r²SCAN predicts that cubic Rh3Sc (space group Pm-3m) has a one-dimensional r.m.s. amplitude of vibration of scandium atoms at 298 K of 0.078 Å and a one-dimensional r.m.s. amplitude of vibration of rhodium atoms at 298 K of 0.068 Å.